{"compound": "Hf3Zr2S10", "space_group": "P-3m1", "system": "neutral S vacancy (site 2 of 5), 45-atom cell, from the pure elements", "method": "SevenNet-l3i5 (machine-learned potential)", "remark": "doubtful: it includes the strain energy of another functional's geometry", "formation energy [eV]": 2.4}